DFT results

Formula; Space group; Case; Method; Remark; Result
MoNi20Zn2B6; Fm-3m; (111) surface; RPBE; -; adsorption energy of CO by RPBE -1.54 eV
orthorhombic Na2SrTeI2(001) surface; Pmmn; against: InP; HSE06, as a correction to r2SCAN+rVV10; -; "ionisation energy by HSE06 5.13 eV; electron affinity by HSE06 1.79 eV"
Zr5TaN6; C2/m; -; r²SCAN; -; formation energy -1.78 eV per atom
triclinic K8Ag8Mg8HfSn7O32; P1; -; r2SCAN+rVV10; -; volume 13.2 Å³ per atom
MoO2; Pnma; -; r²SCAN; -; net magnetic moment 0.00 μB per atom
triclinic Sc2GeO5(010) surface; P-1; -; r²SCAN; -; ionization potential 6.81 eV
hexagonal Ir6InSn2B3(0001) surface; P-62m; -; RPBE; on (0001), nearest to Ir; "barrier to splitting gaseous H2 in RPBE 0.49 eV; transition-state energy for splitting H2 in RPBE 0.49 eV"
Fe2P-type Pt2Ge; -; compare: structure; GGA-PBEsol; -; "volume in PBEsol 15.21 Å³ per atom; formation energy in PBEsol -0.377 eV per atom"
cubic PtCuBe2; Fm-3m; -; MS2; -; volume 10.4 Å³ per atom
Y3Ru; Pnma; -; r²SCAN; -; bulk modulus 62 GPa
Ca2HgCdMo4O16; P-4; -; r2SCAN+rVV10; -; "density 5.66 g/cm³; energy above competing phases 7 meV/atom; cohesive energy 5.44 eV/atom"
tetragonal Sr8NiFe6RhO24; P4/mmm; -; r²SCAN; -; net magnetic moment 0.67 μB per atom